Calculated properties

With DFT (r2SCAN), we obtain for TiZn7 (space group R-3m) a lightness (L*) of 81, a CIELAB a* of 1, a b* coordinate in CIELAB colour space of -3 and a C*ab of 3.
Calculations on SrAgZn (space group Pnma) with DFT (r2SCAN) yield a lightness (L*) of 86, a CIELAB a* of -2, a b* coordinate in CIELAB colour space of -1 and a C*ab of 3.
With DFT (r2SCAN), we obtain for TaNb4Rh5 (space group P4/mmm) a lightness (L*) of 83, a CIELAB a* of -2, a b* coordinate in CIELAB colour space of 2 and a C*ab of 2.
With DFT (r2SCAN), we obtain for Nb12CuSn3 (space group Pmmm) a lightness (L*) of 81, a CIELAB a* of 2, a b* coordinate in CIELAB colour space of 3 and a C*ab of 3.
Calculations on SrCu2AgSb2 (space group P-3m1) with DFT (r2SCAN) yield a lightness (L*) of 69, a CIELAB a* of -4, a b* coordinate in CIELAB colour space of -5 and a C*ab of 7.
Calculations on Y6As2PSe3 (space group C2/m) with DFT (r2SCAN) yield a lightness (L*) of 48, a CIELAB a* of -10, a b* coordinate in CIELAB colour space of -15 and a C*ab of 18.
With DFT (r2SCAN), we obtain for Fe2Pd2Pt (space group Immm) a lightness (L*) of 82, a CIELAB a* of -2, a b* coordinate in CIELAB colour space of -1 and a C*ab of 2.
With DFT (r2SCAN), we obtain for La2ScInO (space group P4/mmm) a lightness (L*) of 77, a CIELAB a* of 0.00, a b* coordinate in CIELAB colour space of -1 and a C*ab of 1.
With DFT (r2SCAN), we obtain for Sc3RhPd2Ga3 (space group P-62m) a lightness (L*) of 77, a CIELAB a* of -3, a b* coordinate in CIELAB colour space of 6 and a C*ab of 6.
With DFT (r2SCAN), we obtain for Ca3Pd5Zn2 (space group P4/mbm) a lightness (L*) of 82, a CIELAB a* of -2, a b* coordinate in CIELAB colour space of 3 and a C*ab of 3.
With DFT (r2SCAN), we obtain for Zr2NbGe6 (space group C222) a lightness (L*) of 80, a CIELAB a* of 0.00, a b* coordinate in CIELAB colour space of -1 and a C*ab of 1.
With DFT (r2SCAN), we obtain for CaLa4Zn5 (space group P4/mmm) a lightness (L*) of 83, a CIELAB a* of -3, a b* coordinate in CIELAB colour space of 0.00 and a C*ab of 3.
With DFT (r2SCAN), we obtain for La3Cu3Ga8 (space group Immm) a lightness (L*) of 82, a CIELAB a* of 0.00, a b* coordinate in CIELAB colour space of 0.00 and a C*ab of 1.
With DFT (r2SCAN), we obtain for SrCaPtAu (space group Amm2) a lightness (L*) of 74, a CIELAB a* of -2, a b* coordinate in CIELAB colour space of 2 and a C*ab of 3.
Calculations on Ba2Pt4In3 (space group Cmce) with DFT (r2SCAN) yield a lightness (L*) of 76, a CIELAB a* of 2, a b* coordinate in CIELAB colour space of 4 and a C*ab of 4.
Calculations on Ti3CP (space group Cmcm) with DFT (r2SCAN) yield a lightness (L*) of 76, a CIELAB a* of 0.00, a b* coordinate in CIELAB colour space of 6 and a C*ab of 6.
Calculations on Er3Pd8Sb4 (space group Fm-3m) with DFT (r2SCAN) yield a lightness (L*) of 71, a CIELAB a* of 4, a b* coordinate in CIELAB colour space of 2 and a C*ab of 4.
With DFT (r2SCAN), we obtain for NiCoPdS4 (space group Imma) a lightness (L*) of 76, a CIELAB a* of -2, a b* coordinate in CIELAB colour space of 3 and a C*ab of 3.
With DFT (r2SCAN), we obtain for Rh3Bi2As (space group Cmc21) a lightness (L*) of 78, a CIELAB a* of 0.00, a b* coordinate in CIELAB colour space of 0.00 and a C*ab of 0.00.
With DFT (r2SCAN), we obtain for ZrZnGe (space group Pnma) a lightness (L*) of 77, a CIELAB a* of 1, a b* coordinate in CIELAB colour space of 3 and a C*ab of 3.
With DFT (r2SCAN), we obtain for Li4RhH6 (space group R-3c) a lightness (L*) of 65, a CIELAB a* of 46, a b* coordinate in CIELAB colour space of 69 and a C*ab of 83.
With DFT (r2SCAN), we obtain for YAu2Sb (space group I4/mmm) a lightness (L*) of 82, a CIELAB a* of 1, a b* coordinate in CIELAB colour space of 4 and a C*ab of 4.
Calculations on Ba2YPd4Sn3 (space group P-4m2) with DFT (r2SCAN) yield a lightness (L*) of 74, a CIELAB a* of -1, a b* coordinate in CIELAB colour space of 6 and a C*ab of 6.
Calculations on Y3Rh2Cu (space group P-3m1) with DFT (r2SCAN) yield a lightness (L*) of 73, a CIELAB a* of 6, a b* coordinate in CIELAB colour space of 9 and a C*ab of 11.